Computed values

crystal	symmetry	system	theory	remark	formation energy E_f [eV]
ordered InP0.5As0.5	Pmm2	neutral P-site vacancy (V(P)) (site 2 of 3), 32-atom cell, from the pure elements	r²SCAN	doubtful	2.6
K2CoSnO4	I-4	neutral Sn-site vacancy (V(Sn)), 32-atom cell, from the pure elements	PBEsol	doubtful: two programs disagree under PBEsol	3.2
ordered TaMoS1.5Se2.5	P3m1	neutral antisite S on the Se sublattice (S(Se)) (site 1 of 5), 48-atom cell, from the pure elements	HSE06	doubtful: it includes the strain energy of another functional's geometry	-0.2
CaIn2SnTe4	P2/m	neutral Ca interstitial, 32-atom cell, from the pure elements	LDA	doubtful: it includes the strain energy of another functional's geometry	-2.0
Mg2Cd2HgTe5	C2	neutral Te-on-Cd antisite, 30-atom cell, from the pure elements	r2SCAN+SOC	doubtful: it includes the strain energy of another functional's geometry	2.5
Ge10Si5C	P1	neutral Ge-site vacancy (V(Ge)) (site 4 of 10), 32-atom cell, from the pure elements	PBEsol	doubtful: it relaxed to a cell whose proportions differ from the given one's by over 8%	2.1
Ti6PtNiSi8	Pm	neutral Ti-site vacancy (V(Ti)) (site 2 of 6), 32-atom cell, from the pure elements	PBEsol	-	2.9
aluminum oxide	Cm	neutral Al-site vacancy (V(Al)), 30-atom cell, O-rich	r²SCAN	-	5.5
Sc6GeSe2S3	C2/m	neutral Sc interstitial (Sc(i)), 36-atom cell, from the pure elements	r2SCAN+SOC	doubtful: it includes the strain energy of another functional's geometry	4.6
PbTiO3	P21/m	neutral O vacancy (2-fold site), 30-atom cell, from the pure elements	PBEsol	doubtful: it relaxed to a cell whose proportions differ from the given one's by over 8%	4.5
MgAuCu2	P4/mmm	neutral Cu-site vacancy (V(Cu)), 32-atom cell, from the pure elements	AM05	doubtful: it includes the strain energy of another functional's geometry	0.9
TaWSe4	Pmma	neutral W-site vacancy (V(W)), 24-atom cell, from the pure elements	PET-OMAD-S (machine-learned potential)	doubtful: it includes the strain energy of another functional's geometry	4.2
ordered Hf0.6Ti0.4Se2	P-3m1	neutral Se-site vacancy (V(Se)) (site 2 of 5), 45-atom cell, from the pure elements	r2SCAN+D3(BJ)	-	2.3
Sc3Co2In4	P-6	neutral antisite Co on the Sc sublattice (Co(Sc)), 27-atom cell, from the pure elements	SevenNet-0 (machine-learned potential)	-	2.3
UCdO4	Cmmm	neutral U-site vacancy (V(U)), 24-atom cell, from the pure elements	mBEEF	doubtful: it includes the strain energy of another functional's geometry	20.4
Sr3GaO	Pm-3m	neutral interstitial N atom (N(i)), 40-atom cell, from the pure elements	PBEsol	doubtful	-0.5
SnSi10C	Pm	neutral antisite Si on the C sublattice (Si(C)), 72-atom cell, from the pure elements	HSE06	doubtful: it includes the strain energy of another functional's geometry	-1.9
Nb4C2SiSn	P-6m2	neutral Si-on-C antisite, 32-atom cell, from the pure elements	MS-B86bl	doubtful: it includes the strain energy of another functional's geometry	2.5
pentacopper silicide	Cm	neutral Cu-site vacancy (V(Cu)) (site 1 of 5), 36-atom cell, Cu-rich	r2SCAN+D3(BJ)	-	0.8
Fe2Pd5Au	Pbam	neutral antisite Pd on the Au sublattice (Pd(Au)), 32-atom cell, from the pure elements	PBEsol	-	-0.1
HfZr2Cr2N5	C2/m	neutral N vacancy (next to 2 Cr, 1 Hf and 3 Zr), 30-atom cell, from the pure elements	SevenNet-0 (machine-learned potential)	-	2.2
AgCuIn2Se2Te2	C2	neutral antisite In on the Te sublattice (In(Te)), 32-atom cell, from the pure elements	r²SCAN	-	1.6
SrPdSn3	I4mm	neutral Sn-site vacancy (V(Sn)) (9-fold site), 25-atom cell, from the pure elements	r2SCAN+SOC	doubtful: it includes the strain energy of another functional's geometry	1.2
ordered Sc0.375In0.375Ga0.25N	P2/m	neutral Sc-site vacancy (V(Sc)) (site 2 of 2), 32-atom cell, from the pure elements	N12	-	7.4
SnGe5Te6	Cm	neutral Te interstitial, 36-atom cell, from the pure elements	r2SCAN-L	doubtful: it includes the strain energy of another functional's geometry	2.5
ordered CdS0.5Se0.5	Cm	neutral Cd-site vacancy (V(Cd)) (site 2 of 4), 32-atom cell, from the pure elements	r²SCAN	-	4.3
Mn2IrAl	F-43m	neutral antisite Mn on the Ir sublattice (Mn(Ir)), 32-atom cell, from the pure elements	MACE-MPA-0 (machine-learned potential)	-	0.9
Ir2Co5Ni3	Cm	neutral Ni-site vacancy (V(Ni)) (site 2 of 3), 30-atom cell, from the pure elements	r²SCAN	-	1.7
La2YLuO6	R3	neutral Lu interstitial (Lu(i)), 30-atom cell, from the pure elements	PET-OMat-S (machine-learned potential)	doubtful: the cell, or its vacuum, may be too small for this result	2.9
Rh2AgZn3	Cmmm	neutral Ag-on-Zn antisite (14-fold site), 24-atom cell, from the pure elements	r2SCAN+D3(BJ)+SOC	-	1.3
AgVF6	C2/m	neutral interstitial H atom (H(i)), 32-atom cell, from the pure elements	PBEsol	-	-0.2
YCoSb2	P4/nmm	neutral Co-site vacancy (V(Co)), 32-atom cell, from the pure elements	PBEsol	-	-0.1